DFT results

## Au1 Cl4 Cs2 [Cmmm]
DFT-HSE06 results
net magnetization: 0.0 μ_B/atom

## Mg2TaN3 [C2/m]
DFT-r2SCAN results
volume: 10 Å³/atom

## BC6 [R-3m]
DFT-r2SCAN results
volume: 6 Å³/atom

## Pt2Mo-type VNi2
DFT-r2SCAN results
bulk elastic modulus: 235 GPa

## Ge3 Ni1 Rh1 Sc1 [I4/mmm]
DFT-r2SCAN results
calculated energy band gap: 0.0 eV

## O6 Pb3 W1 [Pc]
DFT-r2SCAN results
E_f: -1.7 eV/atom

## ScMgIn [I4mm]
DFT-PBEsol results
E_f: -0.2 eV/atom

## Be1 K4 N2 [R-3m]
r2SCAN+rVV10 results
volume: 21 Å³/atom

## Sb3 V2 Zn1 Zr3 [P63/mcm]
DFT-PBE results
E_f: -0.4 eV/atom

## F1 Na1 Ni1 O4 S1 [C2/c]
r2SCAN+U results
current spin polarization along the optimal direction: 0.0 %
maximum altermagnetic spin splitting: 0.00 eV
mean altermagnetic spin-splitting energy ⟨ΔE⟩: 0.000 eV
energy of the lowest non-altermagnetic order relative to the lowest altermagnetic order: -1.8 meV per magnetic atom

## BaBe2O3 [P6/mmm]
DFT-HSE06 results
net magnetization: 0.0 μ_B/atom

## Bi2 Pb1 Te5 Zn1 [R3m]
r2SCAN+rVV10 results
E_f: -0.3 eV/atom